Calculated properties

NiPtZnAl [P4mm] was studied in r2SCAN, where its NN Ni–Al separation equals 2.46 angstrom, its NN Ni–Zn separation equals 2.51 angstrom and its NN Pt–Al separation equals 2.61 angstrom.